Calculated properties

Compound; Case; Functional; Remark; Ni 2p3/2 BE shift from the substrate signal [eV]
bare Pnma-NiSi(010) (shortest cell edge along b); "surface Ni atom (bonded to 5 Si, and to Si of the adsorbate; level with the adsorbate-free surface's top heavy atom) beside reacted Si2H6 (split into H4Si2 (on Ni) and 2 × H (on Si)), surface coverage 0.89 nm⁻²"; PBEsol ΔSCF on r2SCAN+rVV10 geometries; "its lab check passed, but had no case like this; the thin slab distorts; the surface is metastable, as it has a lower form; other products may be lower"; -0.40